{"formula": "Sn2Ga2Mg5", "sg": "Cmce", "xc": "DFT (r2SCAN)", "L*": 90, "redness (a*)": 0.00, "CIE 1976 b* coordinate": 2, "chroma C*": 2}
{"formula": "RbMnTe2", "sg": "I-4m2", "xc": "r2SCAN+rVV10", "L*": 43, "redness (a*)": -7, "CIE 1976 b* coordinate": -16, "chroma C*": 17}
{"formula": "PdHf2Si2", "sg": "Immm", "xc": "DFT (r2SCAN)", "L*": 73, "redness (a*)": 3, "CIE 1976 b* coordinate": 3, "chroma C*": 4}
{"formula": "Mn2Y2C3", "sg": "C2/m", "xc": "DFT (r2SCAN)", "L*": 72, "redness (a*)": 4, "CIE 1976 b* coordinate": 2, "chroma C*": 5}
{"formula": "AlZn4Ag3Sr2", "sg": "P-4m2", "xc": "DFT (r2SCAN)", "L*": 90, "redness (a*)": -1, "CIE 1976 b* coordinate": 7, "chroma C*": 7}
{"formula": "W2V2Nb3", "sg": "C2/m", "xc": "DFT (r2SCAN)", "L*": 80, "redness (a*)": 1, "CIE 1976 b* coordinate": 1, "chroma C*": 2}
{"formula": "Rh2NdB2C", "sg": "I4/mmm", "xc": "DFT (r2SCAN)", "L*": 75, "redness (a*)": 0.00, "CIE 1976 b* coordinate": -3, "chroma C*": 3}
{"formula": "Mo5Ta", "sg": "Cmmm", "xc": "DFT (r2SCAN)", "L*": 81, "redness (a*)": 1, "CIE 1976 b* coordinate": -1, "chroma C*": 2}
{"formula": "Ca2PdAs", "sg": "P21/m", "xc": "DFT (r2SCAN)", "L*": 72, "redness (a*)": -5, "CIE 1976 b* coordinate": 4, "chroma C*": 6}
{"formula": "Ru2ScB3", "sg": "Cmcm", "xc": "DFT (r2SCAN)", "L*": 78, "redness (a*)": -2, "CIE 1976 b* coordinate": 0.00, "chroma C*": 2}
{"formula": "Fe2ScBP", "sg": "I4mm", "xc": "DFT (r2SCAN)", "L*": 76, "redness (a*)": 1, "CIE 1976 b* coordinate": 1, "chroma C*": 2}
{"formula": "In5Rh2Sc4", "sg": "P2/m", "xc": "DFT (r2SCAN)", "L*": 78, "redness (a*)": 1, "CIE 1976 b* coordinate": 5, "chroma C*": 5}
{"formula": "Pt2Pd3", "sg": "I4/mmm", "xc": "DFT (r2SCAN)", "L*": 89, "redness (a*)": 1, "CIE 1976 b* coordinate": 4, "chroma C*": 4}
{"formula": "Zn2Ir4FeHf", "sg": "P4/mmm", "xc": "DFT (r2SCAN)", "L*": 78, "redness (a*)": 0.00, "CIE 1976 b* coordinate": 0.00, "chroma C*": 0.00}
{"formula": "Al3Au2RhHf3", "sg": "P-62m", "xc": "DFT (r2SCAN)", "L*": 74, "redness (a*)": 5, "CIE 1976 b* coordinate": 1, "chroma C*": 5}
{"formula": "In2Ca4O", "sg": "I41/amd", "xc": "DFT (r2SCAN)", "L*": 76, "redness (a*)": 2, "CIE 1976 b* coordinate": 2, "chroma C*": 3}
{"formula": "Ag2RhLa8", "sg": "C2/m", "xc": "DFT (r2SCAN)", "L*": 83, "redness (a*)": 0.00, "CIE 1976 b* coordinate": 7, "chroma C*": 7}
{"formula": "Au3PdLa2Ge4", "sg": "P-4m2", "xc": "DFT (r2SCAN)", "L*": 78, "redness (a*)": -1, "CIE 1976 b* coordinate": 3, "chroma C*": 3}
{"formula": "Ag6YCa", "sg": "C2/m", "xc": "DFT (r2SCAN)", "L*": 81, "redness (a*)": 2, "CIE 1976 b* coordinate": 2, "chroma C*": 3}
{"formula": "AlGaZnHf", "sg": "Pmmm", "xc": "DFT (r2SCAN)", "L*": 78, "redness (a*)": -3, "CIE 1976 b* coordinate": -2, "chroma C*": 3}
{"formula": "Cu6LaBa2", "sg": "P6/mmm", "xc": "DFT (r2SCAN)", "L*": 75, "redness (a*)": 5, "CIE 1976 b* coordinate": -1, "chroma C*": 5}
{"formula": "Ti3O", "sg": "P-31c", "xc": "DFT (r2SCAN)", "L*": 78, "redness (a*)": 2, "CIE 1976 b* coordinate": 1, "chroma C*": 2}
{"formula": "HfZnGe2", "sg": "P4/nmm", "xc": "DFT (r2SCAN)", "L*": 78, "redness (a*)": 2, "CIE 1976 b* coordinate": 2, "chroma C*": 3}
{"formula": "Ta3InC2", "sg": "P63/mmc", "xc": "DFT (r2SCAN)", "L*": 81, "redness (a*)": -6, "CIE 1976 b* coordinate": 1, "chroma C*": 6}